First-principles data

| Compound | Space group | Case | Method | Remark | Result |
|---|---|---|---|---|---|
| AgTaTeO6 | P-31c | - | HSE06 | - | ε_inf 3.90; n 1.98; optical birefringence 0.280; optical reflectivity at photon energies below Eg 0.108; optical polarizability 14.5 Å³ per formula unit |
| Si2(CN2)N2 | Aea2 | electron carriers | r²SCAN + spin-orbit coupling | - | S (900 K, doping 1e+18 cm⁻³) -734 μV K⁻¹; S (900 K, doping 1e+19 cm⁻³) -536 μV K⁻¹; S (900 K, doping 1e+20 cm⁻³) -340 μV K⁻¹; S (900 K, doping 1e+21 cm⁻³) -163 μV K⁻¹ |
| CsCl-type FeCo | - | - | r2SCAN | - | Raman scattering efficiency S of the strongest mode 0 ×10⁻⁹ per cm per sr; total Raman scattering efficiency S 0 ×10⁻⁹ per cm per sr |
| AgCd2GaO4 | I-42m | electron carriers | r²SCAN + spin-orbit coupling | The undoped crystal's own electrons and holes change the coefficient by 10 μV/K or more up to 10¹⁹ per cm³ at 300 K, up to 10¹⁹ at 600 K and up to 10²⁰ at 900 K, and the second set's often at heavier doping and lower temperature too. Those values hang on the overlap, and on giving electrons and holes the same relaxation time. r2SCAN can close a real gap. HSE06 gives these bands a gap of 1.07 eV | maximum power factor divided by relaxation time at 300 K 1.0 ×10¹⁰ W/(m K² s); maximum power factor divided by relaxation time at 600 K 3.2 ×10¹⁰ W/(m K² s); maximum power factor divided by relaxation time at 900 K 6.5 ×10¹⁰ W/(m K² s) |
| K2CaZrSe4 | P2/m | at 600 K | r²SCAN+rVV10 | - | grain-interior phonon thermal conductivity parallel to a at 100 nm grain size 1.3 W m-1 K-1; intragrain lattice thermal conductivity along b for a grain size of 100 nm 1.7 W m-1 K-1; lattice thermal conductivity along the c axis within a single 100 nm grain 1.0 W m-1 K-1 |
| scottyite (BaCu2Si2O7) | - | - | r2SCAN | - | root-mean-square displacement of barium atoms along a at 298 K 0.089 Å; rms vibrational amplitude of Ba in the b direction at 298 K 0.102 Å; rms thermal displacement of Ba atoms parallel to c at 298 K 0.092 Å; root-mean-square displacement of copper atoms along a at 298 K 0.091 Å; rms vibrational amplitude of Cu in the b direction at 298 K 0.071 Å; rms thermal displacement of Cu atoms parallel to c at 298 K 0.078 Å |
| Cu2CdSiTe2S2 | C2 | at 300 K | r2SCAN | - | grain-interior phonon thermal conductivity parallel to a at 100 nm grain size 1.6 W m-1 K-1; intragrain lattice thermal conductivity along b for a grain size of 100 nm 1.8 W m-1 K-1; lattice thermal conductivity along the c axis within a single 100 nm grain 1.8 W m-1 K-1 |
| BaCaGeO4 | P21/m | electrons | r²SCAN + spin-orbit coupling | - | S (600 K, doping 1e+18 cm⁻³) -487 μV K⁻¹; S (600 K, doping 1e+19 cm⁻³) -292 μV K⁻¹; S (600 K, doping 1e+20 cm⁻³) -120 μV K⁻¹ |
| α-B | R-3m | - | r2SCAN | - | rms displacement of B along one axis at 0 K 5.0 pm; rms displacement of B along one axis at 300 K 5.7 pm |
| pyrite-type OsTe2 | - | - | r2SCAN | - | mean force-constant self-term for Os 264 N/m; mean force-constant self-term for Te 213 N/m |
| Föppl-structure Li2O2 | - | - | r2SCAN | - | slope of the VB edge energy vs. temperature at T = 300 K in a fixed cell 0.22 meV/K; zero-point renormalization of the valence band maximum at fixed lattice parameters 414 meV; electron–phonon renormalisation of the valence band maximum at 300 K with fixed lattice parameters 435 meV |
| NaGaCl4 | P212121 | - | r²SCAN and r²SCAN+rVV10 | signs depend on the cell's orientation | electronic contribution to the Pockels coefficient r41 -0.09 pm/V; electronic contribution to the Pockels coefficient r63 -0.09 pm/V; electronic contribution to the Pockels coefficient r52 -0.09 pm/V |